DFT results

| crystal | case | functional | remark | result |
|---|---|---|---|---|
| corundum (alumina) | C_Al defect, charge 0, spin 1/2, about C3 symmetry | r2SCAN on HSE06 geometries | - | N↑ − N↓ summed over all Al atoms 0.04 electrons; N↑ − N↓ summed over all C atoms 0.72 electrons; N↑ − N↓ summed over all O atoms 0.23 electrons |
| aluminum nitride | C_N defect, charge +2, spin 1/2, about Cs symmetry | DFT-HSE06 | this charge is never the stable one; the ground state is unsure | N↑ − N↓ summed over all Al atoms 0.14 electrons; N↑ − N↓ summed over all C atoms 0.61 electrons; N↑ − N↓ summed over all N atoms 0.25 electrons |